[HSE06 on r2SCAN geometries] amorphous In-Zn oxide (In:Zn = 1:1), O atom (bonded to 2 In and 2 Zn; 2.77 Å from the defect) at an O vacancy with one H 2.0 Å away (charge -1; as H on metal; the missing O was bonded to 1 In and 3 Zn; the metals nearest to the vacant site are In at 1.6 Å, Zn at 1.9 Å, Zn at 2.1 Å, Zn at 2.6 Å and Zn at 3.3 Å) (remark: such values missed their lab check; a learned potential made the glass; it may ionize in a larger cell; metals trap two of the electrons, and in HSE06 such forms are almost never as stable as charge +1; the sign means little, as η is near 1): C_Q (e²qQ/h) of ¹⁷O = 1.45 MHz
[RPBE-D3//r2SCAN+rVV10] GaEt3 adsorbed on bare AlN(10-10), coverage 1.08 per nm², reacted: split into GaC4H10 (on Al and N) and C2H5 (on Al), 1 Ga-C bond opened (remark: not checked against measurements; other products may be lower): reactive adsorption energy relative to the gas-phase molecule (negative = exothermic) = -2.76 eV
[GGA-PBEsol] clean GaAs(110), band of the antisymmetric N-C stretch of CH3 bonded to N (one mode per cell) at the reacting site after the step SiMe3(NMe2) → SiMe3* + NMe2*, cell covering 1.4 square nanometres (remark: the product may have lower forms): harmonic frequency = 1201 cm^-1
[GGA-PBEsol] single W adatom at a type-A step edge (square microfacet) of Zr(0001) (remark: the same calculation in r2SCAN+rVV10 missed its lab check on metal adatoms; the adatom is metastable, as it's lower once it enters or rearranges the surface): adatom binding energy at the foot of the step, relative to the free atom (negative if bound) = -7.781 eV
[rev-vdW-DF2] monolayer MoSe2 with an adsorbed Ti_6 cluster, most favorable adsorption geometry found, cluster unreacted with the surface (remark: the same calculation in r2SCAN+rVV10 missed its lab check; rests on an intact structure that is metastable against reacting with the surface): energy gain per atom on clustering of isolated adatoms (positive if clustering is favourable) = 1.53 eV, energy required to detach a single atom from the cluster onto the bare surface as an isolated adatom = 2.19 eV, excess energy per atom relative to the bulk metal = 1.67 eV, mean adsorption energy per atom relative to free atoms (positive = exothermic) = 3.71 eV, binding energy relative to separate adsorbed clusters of 4 and 2 atoms (positive if bound) = 2.59 eV, binding energy relative to separate adsorbed clusters of 3 and 3 atoms (positive if bound) = 0.95 eV
[rev-vdW-DF2] clean Ni(111), ordered monolayer of the thiol C11H22S (R-SH → RS* + ½ H2, R = undec-10-enyl), 3.85 molecules/nm², 1 per cell (remark: not checked against measurements): per-molecule reaction energy ΔE_r (from the uncoated surface and gaseous reactant, ΔE_r < 0 favorable) = -2.47 eV, grafting energy per unit area from the vapour onto the ungrafted surface (negative = favourable) = -9.5 eV/nm², work function of the unfunctionalized surface = 5.37 eV
[HSE06 hybrid DFT] zinc blende gallium(III) phosphide (No. 216), Hg_Ga, ground-state structure at each charge state q (remark: not checked against measurements): (0/-1) charge transition level above the VBM at -1.5% hydrostatic volume change = 0.137 eV, (0/-1) charge transition level above the VBM at +1.5% hydrostatic volume change = 0.140 eV, charge transition level ε(0/-1) relative to the VBM at -2% biaxial strain in the (001) plane, most favorable defect orientation = 0.122 eV, charge transition level ε(0/-1) relative to the VBM at +2% biaxial strain in the (001) plane, most favorable defect orientation = 0.084 eV, Fermi level above E_V at which the stable charge state changes between 0 and -1, for the lowest-energy defect orientation at -1% strain under uniaxial stress along [110] = 0.122 eV, Fermi level above E_V at which the stable charge state changes between 0 and -1, for the lowest-energy defect orientation at +1% strain under uniaxial stress along [110] = 0.127 eV
[r2SCAN+rVV10] a-La2Si2O7, reaction La-O + HCl → La-Cl + H-O of one molecule with one La-O bond, min. found across such bonds (remark: this method missed its lab check on reaction energies; a learned potential made the glass; the search is unsure in glasses with a metal; the attacked bond doesn't fully break): ΔE_r with respect to the isolated gas molecule and the empty glass host (exothermic if < 0) = -1.95 eV